Computed values

## CsNaCl2 [R-3m], (11-20) surface, 11.1 Å film
DFT (PBE) results
CBM depth below vacuum: 1.4 eV